In2AlP2As [P3m1], at 3 GPa by HSE06@PBE → theoretical energy gap 1.6 eV